Computed values

## ScHf5Rh6 (space group Cmmm)
r2SCAN results
DOS at the Fermi level (SOC included): 0.83 per eV per atom
E_coh with spin-orbit coupling: 6.39 eV/atom

## CsAuBr2Cl (space group I4/mmm)
r2SCAN+rVV10 shifted to the HSE06 gap results
zero-frequency electronic refractive index: 3.33
optical dielectric constant: 11.1
birefringence in the long-wavelength limit: 1.834
birefringence Δn at 589 nm: 0.924
direct absorption onset at α = 1 μm⁻¹: 0.80 eV
computed absorption onset energy minus bandgap: 0.04 eV